Computed values

r2SCAN+U gives double perovskite LiLa2MoO6 an energy of formation of -3.0 eV per atom.

r2SCAN+rVV10 predicts that Cu2GaAlTe4 (space group I-42m, no. 121) has an energy of formation of -0.3 eV per atom.

r2SCAN gives Gd2W4O15 (space group P21/c) an energy of formation of -2.7 eV per atom.

r2SCAN gives matlockite-type SrClF an energy of formation of -3.6 eV per atom.

r2SCAN predicts that Tl-1212 TlBa2PrCu2O7 has an energy of formation of -2.0 eV per atom.

r2SCAN+U predicts that Fe2P2O7 (space group P-1, no. 2) has an energy of formation of -2.2 eV per atom.

r2SCAN predicts that Cu2SnSeS2 (space group Cmc2_1, no. 36) has an energy of formation of -0.4 eV per atom.

r2SCAN gives SrLaCuGaO5 (space group Cm) an energy of formation of -2.5 eV per atom.

r2SCAN gives Sr3V2O3S4 (space group P6_3, no. 173) an energy of formation of -2.4 eV per atom.

r2SCAN predicts that AgCu2PS4 (space group I-42m, no. 121) has an energy of formation of -0.3 eV per atom.

r2SCAN+rVV10 predicts that KLaSiS4 (space group P2_1/m, no. 11) has an energy of formation of -1.7 eV per atom.

r2SCAN+rVV10 gives KPb2(CO3)2F (space group P6_3/mmc, no. 194) an energy of formation of -1.8 eV per atom.

r2SCAN+rVV10 gives Sr2OTe (space group P4/nmm, no. 129) an energy of formation of -2.5 eV per atom.

r2SCAN gives beta-NaFeO2-type MgSnN2 an energy of formation of -0.5 eV per atom.

r2SCAN+rVV10 gives ordered Hf0.5Ti0.5S3 (space group Pm, no. 6) an energy of formation of -1.3 eV per atom.

r2SCAN gives pyrochlore Sc2Ge2O7 an energy of formation of -2.8 eV per atom.